Simulation summary

When a selenium-for-oxygen substitution in sinoite (Si$_{2}$ON$_{2}$) is calculated with DFT (r2SCAN) (remark: this charge state isn't settled), the Bader charge of the Se atom in charge state -2 is -1.21 e.